Crystal; Space group; System; Method; Remark; net magnetic moment μ [μ_B/atom]
cubic AlFeMnNb; #216; (1 1 0) surface, t_film = 8.3 Å; TASK; -; 1.10
tetragonal Ga4Co5Cr; #123; (1 1 0) surface, t_film = 8.0 Å; r²SCAN; -; 0.66
orthorhombic Al3Fe3Mn2; #71; (0 1 0) surface, t_film = 9.9 Å; GGA-PBEsol; doubtful; 0.27
CsRb2CrF6; Fm-3m; -; HSE06; -; 0.30
EuSnF7; P21; (100) surface, 11.8 Å film; r²SCAN; -; 0.67
tetragonal Au2EuGe2; #139; -; HISS; -; 1.40
SmRhO3; Pnma; (001) surface, 5.3 Å film; GGA-PBEsol; -; 1.00
Pt3Co; -; (111) slab, thickness ≈ 11 Å, Fe substituted for the outermost Co; LDA; -; 0.80
FeNi4Al; C2/m; (100) surface, 11.4 Å film; r²SCAN; -; 0.77
triclinic CuSiF6; #2; -; GGA-PBEsol; -; 0.12
trigonal Sm2CN2O2; #164; (11-20) surface, t_film = 9.5 Å; GGA-PBEsol; doubtful; 1.43
tetragonal VTiO4; #109; -; TM; -; 0.17